formula, space group, case, method, remark, result
"single Fe adatom on bare α-quartz SiO₂(0001), closed by siloxane bridges", -, -, r2SCAN+rVV10, -, "shortest distance to an O atom at the most stable adsorption site 2.27 Å; height above the topmost atom of the clean surface at the most stable adsorption site 2.19 Å; Bader charge q in the most favorable site 0.07 e; absolute value of the Hirshfeld-projected spin moment on the adatom, most stable site 3.93 Bohr magnetons"
Ge(111) with a full top-site H termination (one H per top Ge atom) after adsorbing 3.2 H per nm², -, 1.25 nm² cell, r2SCAN+rVV10, "a rebuilt layer, which a real surface needn't reach; this method missed its lab check on level shifts", "HOMO level of the slab's upper half relative to vacuum -4.54 eV; lowest unoccupied state in the upper half of the slab, referenced to the vacuum level -3.64 eV"
amorphous In-Ga-Zn oxide (In:Ga:Zn = 10:1:1), -, "O atom (bonded to 3 In and 1 Zn; 2.47 Å from the defect) at an O vacancy with one H 3.6 Å away (charge -1; as H on metal; the missing O was bonded to 3 In and 1 Zn; the metals nearest to the vacant site are In at 1.7 Å, In at 2.0 Å, In at 2.3 Å, In at 3.5 Å and In at 3.9 Å)", LAK on r2SCAN geometries, "such values missed their lab check; a learned potential made the glass; it may ionize in a larger cell; metals trap two of the electrons, and in HSE06 such forms are almost never as stable as charge +1", ¹⁷O NMR quadrupolar coupling parameter C_Q 2.80 MHz
amorphous InGaZnO₄ with 6.9 OH/nm², -, "reaction O-SiCl3* + H2O → O-SiCl2(OH)* + HCl (co-reactant's ligand exchange; following O-H* + SiCl4 → O-SiCl3* + HCl; the grafted Si is bonded to one O of the surface), 1.16 nm² cell", ωB97M-V//r2SCAN+rVV10, r2SCAN+rVV10 missed its lab check on barriers; a lower path may exist; one patch of a glass that a learned potential made, transition-state energy relative to the adsorbed state 1.28 eV; relative energy of the transition state (zero = separated reactants) 0.55 eV; backward barrier from the adsorbed products 1.05 eV
"RuH₂(PF₃)(a) → RuH₂(a) + PF₃(a), RuAl(110), Al/Ru termination", -, -, harmonic transition-state theory on RPBE//rev-vdW-DF2, the saddle has no imaginary mode on a rigid slab, "log10(k_rev/s⁻¹) at 300 °C, per site at unit coverages 11.4"
ZrO2, P42/nmc, "tetragonal structure, in tension along [100], other stresses relaxed", r2SCAN, past the first instability in r2SCAN, lateral strain in the [010] direction at 17.5% elongation -7.9 %; lateral strain in the [010] direction at 20% elongation -8.7 %; lateral strain in the [010] direction at 22.5% elongation -9.3 %; lateral strain in the [010] direction at 25% elongation -9.7 %; lateral strain in the [010] direction at 27.5% elongation -10.1 %; lateral strain in the [010] direction at 30% elongation -10.5 %
amorphous Ga2O3, -, "O atom (bonded to 3 Ga; 2.88 Å from the defect) at an O vacancy holding two H (charge +2; as one H on metal and a hydroxyl; the missing O was bonded to 3 Ga; nearest metals Ga at 1.8 Å, Ga at 1.8 Å, Ga at 2.3 Å, Ga at 2.9 Å and Ga at 3.3 Å)", r2SCAN, "not checked against measurements; a learned potential made the glass; without the cell's charged background, about 0.2 eV higher per unit of positive charge; with the core hole its sign may differ", "initial-state oxygen 1s core-electron binding energy minus its mean value in the film without defects 0.46 eV; O 1s binding energy shift without final-state effects, relative to the same atom in the absence of the defect 0.10 eV"
clean (111) surface of CuO, -, "reaction Cu(Me2amd)2* + 2 H* (on O) → Cu vacancy holding 2 H + Cu(Me2amd)2(g) (Me2amd = N,N'-dimethylacetamidinate) at a top Cu atom (originally bonded to 3 O), 1.39 nm² cell", rev-vdW-DF2//r2SCAN+rVV10, not checked against measurements; a state may be metastable; another spin state is close in energy; crowded by its periodic images; its electronic state is in doubt; r2SCAN+rVV10 distorts this crystal's cell, desorption energy of the volatile etch product 2.77 eV
amorphous In-Zn oxide (In:Zn = 2:1), -, "O atom (bonded to 3 In and 1 Zn; 3.81 Å from the defect) at two interstitial H from a split H2 (charge 0; as one H on metal and a hydroxyl; the metals nearest to either H are Zn at 1.6 Å, Zn at 1.7 Å, In at 2.6 Å, Zn at 2.6 Å and In at 2.6 Å)", LAK on r2SCAN geometries, such values missed their lab check; a learned potential made the glass, ¹⁷O NMR quadrupolar coupling parameter C_Q -2.60 MHz
ferroelectric orthorhombic HfO₂, -, "Vac_O–Al_Hf complex, charge +2, spin 1/2, on the O site with 4 Hf at a mean 2.18 Å, about C1 symmetry, nucleus: Hf with 7 O at 2.04 to 2.50 Å, 2.5 Å from the atom with the most spin", PBEsol on HSE06 geometries, the electron may be partly the host's own, ∫(ρ↑ − ρ↓) dV over the atom's Voronoi cell -0.004 electrons
"Al/P co-substituted Pca2₁ HfO₂ (Al on 3.12% of cation sites, P on 3.12% of cation sites)", -, "stress-free, one quasi-random Hf30AlPO64 cell, uniform polarization reversal with the polar and spacer layers swapping roles", r2SCAN, not checked against measurements; a more distorted form of the stress-free polar phase is lower, "energy offset of the reversed-polarization state from the starting state, without dopant migration -15.9 meV per formula unit; half the switched polarization along c 41.3 μC/cm²"
2H-MoS₂ (space group P63/mmc) doped with 2.3×10²¹ cm⁻³ zirconium occupying 12.5% of the molybdenum sites, -, "bulk layered crystal, periodic array of neutral dopants, at the undoped r2SCAN+rVV10 lattice, no spin-orbit coupling", HSE06 on r2SCAN+rVV10 geometries, not checked against measurements; its carriers are neither clearly free nor bound; the valence band edge is ill-defined, valence band edge shift due to doping (lowest split component) -0.690 eV; Bloch spectral weight of the lowest level of the split VBM 19 %; energy shift upon doping of the second-lowest component of the split valence band maximum 0.534 eV; weight of the second-lowest split VBM level in the spectral function 77 %
CH₃CH₂CHC(ads) on Ni₂Al₃(101̄1) with Al termination, -, -, RPBE//rev-vdW-DF2, the same calculation in rev-vdW-DF2 missed its lab check, formation energy ΔEf with respect to gaseous CH₄ and H₂ 3.81 eV
"4H-SiC(0001), with one OH on each top Si atom", -, "ordered monolayer of the aminosilane C12H29NSi (O-H* + R-SiMe2(NMe2) → O-SiMe2R* + HNMe2, R = octyl)", rev-vdW-DF2, "not checked against measurements; on the hexagonally stacked one of this polytype's two terraces; a small difference, which magnifies errors", differential reaction energy per molecule from 2.04 to 2.44 molecules/nm² (negative = favorable) 0.8 eV; differential reaction energy per molecule from 2.44 to 3.05 molecules/nm² (negative = favorable) -1.1 eV
tetragonal Al₃Ta, "I4/mmm, #139", "Vac_Ta–Nᵢ complex, D022 structure", r2SCAN, not checked against measurements, "relative formation energy of N (most stable site = 0) under extreme Al-rich conditions, at which a native defect forms at no energy cost 0.00 eV; relative formation energy of N (most stable site = 0) under extreme Ta-rich conditions, at which a native defect forms at no energy cost 1.08 eV; formation energy relative to the most stable N site, at the midpoint of the chemical potential range 0.00 eV"
"I-covered Ru(0001) at a coverage of 1.3 I atoms/nm², starting from the clean surface", -, 0.76 nm² cell, rev-vdW-DF2//r2SCAN+rVV10, r2SCAN+rVV10 missed its lab check on level shifts, electronic work function 4.81 eV; change in surface work function compared with the surface before modification -0.42 eV
amorphous phase of In-Ga-Zn-O with 4:1:1 cation stoichiometry, -, "O atom (bonded to 2 In and 1 Ga; 2.10 Å from the defect) at interstitial H (charge -1; as a hydroxyl; nearest metals Zn at 2.4 Å, In at 2.7 Å, In at 3.1 Å, Ga at 3.1 Å and Ga at 3.2 Å)", r2SCAN, "not checked against measurements; a learned potential made the glass; it may ionize in a larger cell; metals trap two of the electrons, and in HSE06 such forms are almost never as stable as charge +1; includes a lasting rearrangement of the glass; without the cell's charged background, about 0.2 eV higher per unit of positive charge; with the core hole its sign may differ", "initial-state oxygen 1s core-electron binding energy minus its mean value in the film without defects 0.29 eV; O 1s binding energy shift without final-state effects, relative to the same atom in the absence of the defect 0.21 eV"
bixbyite Y₂O₃, -, "Vac_Y–N_O complex, charge -1, spin 1/2, on the Y site with 6 O at a mean 2.28 Å, about C1 symmetry", r2SCAN on HSE06 geometries, this charge is never the stable one, net spin magnetization summed over all N sites 0.72 electrons; net spin magnetization summed over all O sites 0.26 electrons; net spin magnetization summed over all Y sites 0.02 electrons
cubic CuBe, "Pm3̄m, #221", "in shear on (110) along [001], other stresses relaxed", r2SCAN, past the first instability in r2SCAN, d(Cu–Be) of the most stretched bond at shear strain γ = 14% 2.500 Å; d(Cu–Be) of the most stretched bond at shear strain γ = 17.5% 2.554 Å; d(Cu–Be) of the most stretched bond at shear strain γ = 21% 2.610 Å; d(Cu–Be) of the most stretched bond at shear strain γ = 24.5% 2.667 Å; d(Cu–Be) of the most stretched bond at shear strain γ = 28% 2.723 Å
Re, P63/mmc, "O trapped at a vacancy, O next to 3 Re", r2SCAN+rVV10 on rescaled r2SCAN geometries, not checked against measurements, "ZPE-uncorrected E_bind(O_i–vacancy) with attraction taken as positive 2.20 eV; energy released when the vacancy captures an interstitial O atom (positive if exothermic, with r²SCAN zero-point correction) 2.23 eV"
clean silicon (100) surface with p(2×2) dimer buckling, -, "band of the Hf-Cl stretch of Cl bonded to Hf (mixed with the motion of the slab's own bonds; the lower in wavenumber of 2 such; 2 modes per cell) at the reacting site before the step HfCl3* → HfCl2* + Cl* (earlier: HfCl4 dissociates at its bond to Cl), 1.2 nm² cell", PBEsol, "not checked against measurements; less sure, as it couples to atoms that were held; rough, from few k-points", "infrared intensity per cell, sum of the two in-plane polarizations 160 km/mol"
ordered Hf₀.₅Zr₀.₅O₂, "Pc, #7", "Si_Hf–Ga_Hf complex, polar orthorhombic phase, Hf and Zr in alternate (001) planes, charge 0, spin 1/2, about C1 symmetry, nucleus: Zr with 7 O at 2.04 to 2.33 Å, 3.45 Å from the atom with the most spin", HSE06, "a lower, rearranged state exists; the sign means little, as η is near 1", quadrupole interaction constant eQV_zz/h for zirconium-91 -31.2 MHz; η_EFG 0.92
amorphous In2O3, -, "In atom (neighbours O at 2.10, 2.14, 2.18, 2.27, 2.32 and 2.39 Å; nearest metal In at 3.15 Å; 2.4 Å from the defect) at interstitial H (charge +1; as a hydroxyl; nearest metals In at 2.4 Å, In at 2.7 Å, In at 2.8 Å, In at 2.9 Å and In at 3.7 Å)", r2SCAN ΔSCF, "not checked against measurements; a learned potential made the glass; without the cell's charged background, about 0.2 eV higher per unit of positive charge", In 3d BE shift vs. mean In BE of the defect-free film 0.62 eV
diffusion of the pair of substitutional Mg and a vacancy on Si sites along the (011) twin boundary in MnP-type NiSi, -, -, RPBE, not checked against measurements, "migration barrier along [100] 1.42 eV; migration barrier along [011̄] 1.42 eV; excess migration barrier over bulk for the easiest direction 0.19 eV; migration barrier in the easiest direction minus the bulk's, plus the segregation energy -0.16 eV"